Calculated properties

GeSe (germanium selenide) (F$\bar{4}$3m, #216)
functional: SCAN
remark: doubtful: it includes the strain energy of another functional's geometry
energy relative to the rocksalt structure: 273.8 meV/atom

titanium vanadium oxide TiVO$_{4}$ (R$\bar{3}$m, #166)
functional: DFT-PBEsol
volume: 8.9 Å³ per atom

WSeTe, sheet, +4.5% biaxial strain in its plane
functional: DFT-HSE06
calculated smallest direct gap: 1.288 eV

indium aluminum phosphide In$_{2}$AlP$_{3}$ (P$\bar{3}$m1, #164), P3m1 ordered phase, 17% dissimilar pairs
functional: LAK
calculated band gap: 0.00 eV

Rb5Fe2MnO6 (I-42d)
functional: PBE+U
magnetic moment: 0.86 μB per atom

vanadium iron cobalt germanide VFeCoGe (F$\bar{4}$3m, #216), uniaxial strain ∥ [111]: -2.25%, transverse dimensions constant
functional: DFT-PBEsol
density of states within about 0.2 eV of the Fermi level: 0.530 states/eV per atom
mean Fermi velocity: 1.868 10⁵ m/s
spin polarisation near the Fermi level: 78.96 %
largest spin moment on one atom: 1.089 μB

ordered AlSe$_{0.5}$S$_{0.5}$ (P$\bar{6}$m2, #187)
functional: PBE+D3(BJ)
volume: 23.0 Å³ per atom

ordered Sc$_{0.5}$Al$_{0.5}$N (P$\bar{3}$m1, #164), strained +5.4% in shear between [1$\bar{1}$00] and [0001]
functional: MACE-MPA-0 (machine-learned potential)
energy relative to the unstrained cell: 12.95 meV/atom
shear stress: 7.702 GPa

MnS (manganese(II) sulfide) (P6$_{3}$/mmc, #194)
functional: DFT-r2SCAN
largest spin moment on one atom: 4.239 μB
lab value: MnS (α, Fm-3m): ordered moment = 5 μB (for Mn, 4.2 K)

PtAu (Fd-3m)
functional: DFT-PBE
density of states within about 0.4 eV of the Fermi level: 0.625 states/eV per atom

ordered AlP$_{0.75}$As$_{0.25}$ (Amm2, #38), ε_[010] = +1.2%, uniaxial
functional: DFT-PBEsol
remark: doubtful
mean electronic relative permittivity: 8.605
long-wavelength refractive index (mean over directions): 2.933

VMoO$_{5}$ (vanadyl molybdate) (P4/n, #85), ε$_{biax}$ = -2.4% in the (001) plane
functional: DFT-r2SCAN
magnetic moment: 0.14 μB per atom